Calculated properties

Calculations on As2 Ba1 Nb2 (space group No. 139) with r2SCAN yield an optical reflectivity R at 450 nm of 47 %, an optical reflectivity R at 550 nm of 39 %, an optical reflectivity R at 633 nm of 37 % and an optical reflectivity R at 650 nm of 40 %.
Calculations on Cu1 Mg1 Zr1 (space group No. 107) with r2SCAN yield an optical reflectivity R at 450 nm of 53 %, an optical reflectivity R at 550 nm of 44 %, an optical reflectivity R at 633 nm of 47 % and an optical reflectivity R at 650 nm of 47 %.
Calculations on Ta1 Ti3 (space group No. 25) with r2SCAN yield an optical reflectivity R at 450 nm of 53 %, an optical reflectivity R at 550 nm of 56 %, an optical reflectivity R at 633 nm of 58 % and an optical reflectivity R at 650 nm of 57 %.
Calculations on Cu5 Si1 (space group No. 189) with r2SCAN yield an optical reflectivity R at 450 nm of 47 %, an optical reflectivity R at 550 nm of 65 %, an optical reflectivity R at 633 nm of 71 % and an optical reflectivity R at 650 nm of 71 %.